formula & symmetry & case & theory & result \\
\hline
MnAgIn$_{2}$Te$_{4}$ & I$\bar{4}$2m & - & PBEsol & lowest zone-centre optic mode frequency (negative when imaginary) 32.82 cm^-1 \\
Mg$_{3}$HgSe$_{2}$Te$_{2}$ & Amm2 & - & PET-OMat-S (machine-learned potential) & lowest zone-centre optic mode frequency (negative when imaginary) 20.91 cm^-1 \\
Mg$_{2}$YBiO$_{6}$ & R3 & - & SevenNet-l3i5 (machine-learned potential) & lowest zone-centre optic mode frequency (negative when imaginary) 154.4 cm^-1 \\
Mn$_{6}$PtAl & Pm$\bar{3}$ & - & MACE-MPA-0 (machine-learned potential) & lowest zone-centre optic mode frequency (negative when imaginary) 104.0 cm^-1 \\
PbCd$_{2}$SeTe$_{2}$ & I4/mmm & - & MACE-MPA-0 (machine-learned potential) & lowest zone-centre optic mode frequency (negative when imaginary) 28.65 cm^-1 \\
Nb$_{2}$CoAl$_{3}$ & R$\bar{3}$m & - & N12 & lowest zone-centre optic mode frequency (negative when imaginary) 156.2 cm^-1 \\
PbCdSn$_{2}$Te$_{4}$ & P2/m & - & PBEsol & lowest zone-centre optic mode frequency (negative when imaginary) 23.65 cm^-1 \\
Sr2AgMg & P21/m & - & PET-OMat-S (machine-learned potential) & lowest zone-centre optic mode frequency (negative when imaginary) 43.10 cm^-1 \\
WPt$_{4}$Ni$_{3}$ & I4/mmm & - & PBEsol & lowest zone-centre optic mode frequency (negative when imaginary) 83.23 cm^-1 \\
Al$_{5}$N$_{2}$As$_{3}$ & R3m & - & PET-OMat-S (machine-learned potential) & lowest zone-centre optic mode frequency (negative when imaginary) 47.88 cm^-1 \\
Mo$_{2}$RhNi & Pmmn & - & PBEsol & lowest zone-centre optic mode frequency (negative when imaginary) 118.5 cm^-1 \\
Ge$_{4}$SO$_{7}$ & R3 & - & MACE-MPA-0 (machine-learned potential) & lowest zone-centre optic mode frequency (negative when imaginary) 51.69 cm^-1 \\
Pd4Au5 & C2/m & - & PET-MAD-S 1.6 (machine-learned potential) & lowest zone-centre optic mode frequency (negative when imaginary) 57.00 cm^-1 \\
COS & R3m & pressurized to 1 GPa & rVV10 & lowest zone-centre optic mode frequency (negative when imaginary) 126.0 cm^-1 \\
C$_{4}$H$_{3}$IN$_{2}$ & Pnma & - & rVV10 & lowest zone-centre optic mode frequency (negative when imaginary) 24.13 cm^-1 \\
MnNi$_{4}$ & I4/m & - & PBEsol & lowest zone-centre optic mode frequency (negative when imaginary) 187.2 cm^-1 \\
NaAuS & P63/mmc & - & LDA & lowest zone-centre optic mode frequency (negative when imaginary) 35.73 cm^-1 \\
Cd$_{2}$HgSe$_{2}$Te & P3m1 & - & PBEsol & lowest zone-centre optic mode frequency (negative when imaginary) 22.88 cm^-1; R at 589 nm 32.71 %; n(589 nm) 3.398; optical constant k at λ = 589 nm 0.925; n(193 nm) 1.818; optical constant k at λ = 193 nm 1.952 \\
TiCr$_{2}$VC$_{2}$ & P6$_{3}$/mmc & - & PET-OMat-S (machine-learned potential) & lowest zone-centre optic mode frequency (negative when imaginary) -88.80 cm^-1 \\
Fe$_{6}$Co$_{2}$PdNi & P4mm & - & MACE-MPA-0 (machine-learned potential) & lowest zone-centre optic mode frequency (negative when imaginary) 75.46 cm^-1 \\
Sr$_{6}$TaO$_{8}$ & Fm$\bar{3}$m & - & SevenNet-l3i5 (machine-learned potential) & lowest zone-centre optic mode frequency (negative when imaginary) 59.10 cm^-1 \\
VNi & P4/nmm & - & PET-OMat-S (machine-learned potential) & lowest zone-centre optic mode frequency (negative when imaginary) 184.8 cm^-1 \\
NaIn$_{2}$I$_{3}$ & Immm & - & SevenNet-0 (machine-learned potential) & lowest zone-centre optic mode frequency (negative when imaginary) 21.83 cm^-1 \\
YGa$_{3}$ & Pm$\bar{3}$m & - & r2SCAN & lowest zone-centre optic mode frequency (negative when imaginary) 76.77 cm^-1 \\